We ran r2SCAN+D4 on Bi2SeS2 in R-3m and found that its density is 6.80 g/cm³ and its energy above competing phases is 42 meV/atom.
We ran r²SCAN on CrGe2 in I4/mmm (no spin) and found that its density is 8.02 g/cm³, its cohesive energy is 3.54 eV/atom and its states at Fermi level is 0.075 per eV per atom.
We ran r²SCAN on ZrNi2Al5 in I4/mmm and found that its density is 4.93 g/cm³, its energy above competing phases is 3 meV/atom, its cohesive energy is 4.74 eV/atom and its states at Fermi level is 0.29 per eV per atom.
When Ba6SbP3 in I-42d is calculated with r²SCAN, the density is 4.55 g/cm³, the energy above competing phases is 31 meV/atom and the cohesive energy is 3.72 eV/atom.